[DFT (r2SCAN)] Sc2AlN3 (P2/m): hole mass (harmonic mean over directions) = 0.352 m_e, shear modulus (Hill average) = 168.8 GPa, Young's modulus (Hill average) = 404.4 GPa, Poisson's ratio (Hill average) = 0.198, longitudinal speed of sound in a polycrystal = 10.34 km/s